First-principles data

amorphous SiO2 with 4.1 OH per nm², carrying the product of O-H* + RuCp2 → O-Ru(C5H5)* + CpH, reaction Ru(C5H5)* + H2 → RuH* + CpH, 1.45 nm² supercell, gas pressure 10 Pa
functional: transition-state theory on r2SCAN+rVV10
remark: not checked against measurements; one patch of a glass that a learned potential made; the precursor's own reaction is doubtful; the slab has a lower form
activation energy from the local Arrhenius slope for gaseous product desorption at 250 °C: 3.86 eV
log10 A (s⁻¹) for desorption of the gaseous product at 250 °C: 18.7
base-10 logarithm of the product desorption rate constant in s⁻¹ at 250 °C: -18.5